PBE gives MgNi3O4 in R-3m, No. 166 (under 6 GPa) a largest spin moment on one atom of 1.340 μB.